Computed values

* VRuCoNiSi8 (Cm): PBE avg. distance from Ru to its 8 NNs 2.502 angstrom, avg. distance from V to its 8 NNs 2.514 angstrom